| Crystal | Symmetry | Theory | Result |
|---|---|---|---|
| PtGaTaO6 | P42nm | r2SCAN | K/μ 2.41; longitudinal sound velocity v_L 6.40 km s⁻¹; shear sound velocity 3.31 km s⁻¹; average sound speed v_avg 3.70 km s⁻¹; θ_Debye 498 K; minimal lattice thermal conductivity (k_min) 1.5 W/(m·K) |
| Ba12Au6N | R-3 | r2SCAN | worst-axis resistivity scaling figure of merit ρ_0 × λ 67.3 ×10⁻¹⁶ Ω m² |